K2RuTaO6 (space group Fm-3m) by DFT-HSE06 -> calculated energy band gap 1.02 eV
Cs2Mo6O19 (space group Fm-3m) by r²SCAN+U -> calculated energy band gap 3.17 eV
MnVO4 (space group P-1) by r²SCAN+U -> calculated energy band gap 1.23 eV
Lu2ZnHfO6 (space group P21/c) by r²SCANh -> calculated energy band gap 5.65 eV